Simulation summary

(10-10)-oriented InScS3 surface [P63/mmc], 7.2 Å thick layer
functional: PBE
surface formation energy: 0.33 J/m²

ZrTiO4 [Pmn21], (100) surface, 7.9 Å film
functional: PBE
surface formation energy: 0.41 J/m²

(11-20)-oriented InGaPSb surface [R3m], 8.6 Å thick layer
functional: PBE
surface formation energy: 0.23 J/m²

(110)-oriented MgLaAuAl surface [F-43m], 12.7 Å thick layer
functional: optB88-vdW
remark: doubtful: it includes the strain energy of another functional's geometry
surface formation energy: 0.92 J/m²

NbWB2 [Amm2], (010) surface, 9.6 Å film
functional: PBE
remark: doubtful: it includes the strain energy of another functional's geometry
surface formation energy: 3.86 J/m²

SnSiO4 [C2221], (110) surface, 10.2 Å film
functional: r2SCAN+D3(BJ)
surface formation energy: 0.62 J/m²

AgAuPdSn [Pmn21], (100) surface, 9.4 Å film
functional: AM05
remark: doubtful: it includes the strain energy of another functional's geometry
surface formation energy: 0.96 J/m²

(110)-oriented gold surface, 10.1 Å thick layer
functional: SevenNet-l3i5 (machine-learned potential)
surface formation energy: 0.95 J/m²
expt.: Au (Fm-3m): mean surface energy = 1.41 J/m² (near melting point)

(001)-oriented B20 nickel monosilicide surface [P213], 6.7 Å thick layer
functional: PBEsol
surface formation energy: 1.13 J/m²

(10-10)-oriented dihafnium sulfide surface [P63/mmc], 8.7 Å thick layer
functional: PBEsol
surface formation energy: 2.25 J/m²

(100)-oriented palladium(IV) fluoride surface [I41md], 9.9 Å thick layer
functional: PET-OMAD-S (machine-learned potential)
surface formation energy: 0.65 J/m²

(10-10)-oriented 6H-zinc monosulfide surface, 4.4 Å thick layer
functional: PBE
surface formation energy: 0.74 J/m²

(100)-oriented ordered CdSe0.5Te0.5 surface [P4/nmm], 6.3 Å thick layer
functional: PBEsol
surface formation energy: 0.55 J/m²

Al [R-3m], (10-11) surface, 5.8 Å film
functional: r2SCAN+D4
remark: doubtful: it includes the strain energy of another functional's geometry
surface formation energy: 0.83 J/m²
expt.: Al (fcc, Fm-3m): mean surface energy = 1.1 J/m²

PtPdSi [F-43m], (110) surface, 4.1 Å film
functional: PBE
surface formation energy: 1.30 J/m²

(110)-oriented columbium surface, 18.7 Å thick layer
functional: EAM (force field)
surface formation energy: 2.04 J/m²
expt.: Nb (Im-3m): mean surface energy = 2.21 J/m² (at melting point, in vacuum, zero creep)

(010)-oriented VPtNi surface [Imm2], 7.3 Å thick layer
functional: RPBE
remark: doubtful: it includes the strain energy of another functional's geometry
surface formation energy: 2.67 J/m²

(100)-oriented anti-rutile dititanium nitride surface, 12.4 Å thick layer
functional: PBEsol
remark: doubtful: it includes the strain energy of another functional's geometry
surface formation energy: 3.32 J/m²

(100)-oriented MgMnGe surface [P4/nmm], 7.8 Å thick layer
functional: SevenNet-l3i5 (machine-learned potential)
surface formation energy: 1.01 J/m²

ScIn3C3 [P-6m2], (11-20) surface, 5.7 Å film
functional: PBEsol
surface formation energy: 1.13 J/m²

(11-20)-oriented MgZn4SSe4 surface [R3m], 6.1 Å thick layer
functional: PBE
surface formation energy: 0.36 J/m²

(11-20)-oriented ordered Mg0.2Zn0.8S surface [R3m], 5.8 Å thick layer
functional: LDA
remark: doubtful: it includes the strain energy of another functional's geometry
surface formation energy: 0.74 J/m²

(11-20)-oriented ordered In0.5Ga0.5As surface [P3m1], 8.3 Å thick layer
functional: PET-OMat-S (machine-learned potential)
surface formation energy: 0.39 J/m²

(11-20)-oriented AISe surface [P3m1], 8.6 Å thick layer
functional: LDA
surface formation energy: 0.27 J/m²